Formula & Space group & Case & Method & Remark & Isotropic component of the ⁹¹Zr hyperfine tensor [MHz] \\
\hline
monoclinic ZrO2 & P21/c & La on Zr's site next to a vacancy of O, charge -2, spin 1/2, on the O site with 3 Zr at a mean 2.09 Å, about C1 symmetry, nucleus: Zr with 7 O at 2.06 to 2.26 Å, 3.55 Å from the atom with the most spin & PBEsol on HSE06 geometries & hardly checked against measurements for such a metal; much of the isotropic part may be the PAW potential's error; the isotropic part is numerically unsure by about 3 MHz; the orbital term is left out, and may be large; the isotropic part lacks core polarization & -6.45 \\